Crystal & Case & Functional & Remark & Result \\
\hline
4H-SiC & Fe$_{\mathrm{i}}$, ground-state configuration in each charge state & HSE06 & not checked against measurements & change in formation energy at a hydrostatic volume change of -1.5% (charge +2, Fermi level at the valence band top) 111 meV; change in formation energy at a hydrostatic volume change of +1.5% (charge +2, Fermi level at the valence band top) -105 meV; change in formation energy at -2% biaxial strain in the (001) plane (charge +2, Fermi level at the valence band top) 534 meV; change in formation energy at +2% biaxial strain in the (001) plane (charge +2, Fermi level at the valence band top) -140 meV; change in formation energy at -1% strain under uniaxial stress along [100] (charge +2, Fermi level at the valence band top) 205 meV; change in formation energy at +1% strain under uniaxial stress along [100] (charge +2, Fermi level at the valence band top) 5 meV \\
Si-I & Mn$_{\mathrm{Si}}$, ground-state configuration in each charge state & HSE06 & - & change in formation energy at a hydrostatic volume change of -1.5% (charge +1, Fermi level at the valence band top) 56 meV; change in formation energy at a hydrostatic volume change of +1.5% (charge +1, Fermi level at the valence band top) -59 meV; change in formation energy at +2% biaxial strain in the (001) plane in the most favourable orientation (charge +1, Fermi level at the valence band top) 31 meV; change in formation energy at -1% strain under uniaxial stress along [110] in the most favourable orientation (charge +1, Fermi level at the valence band top) 90 meV; change in formation energy at +1% strain under uniaxial stress along [110] in the most favourable orientation (charge +1, Fermi level at the valence band top) 11 meV \\
baddeleyite-type HfO$_{2}$ & Li$_{\mathrm{i}}$, ground-state configuration in each charge state & HSE06 & not checked against measurements & change in formation energy at a hydrostatic volume change of -1.5% (charge +1, Fermi level at the valence band top) 41 meV; change in formation energy at a hydrostatic volume change of +1.5% (charge +1, Fermi level at the valence band top) -58 meV; change in formation energy at -2% biaxial strain in the (001) plane (charge +1, Fermi level at the valence band top) 19 meV; change in formation energy at +2% biaxial strain in the (001) plane (charge +1, Fermi level at the valence band top) -82 meV; change in formation energy at -1% strain under uniaxial stress along [100] (charge +1, Fermi level at the valence band top) 2 meV; change in formation energy at +1% strain under uniaxial stress along [100] (charge +1, Fermi level at the valence band top) -5 meV \\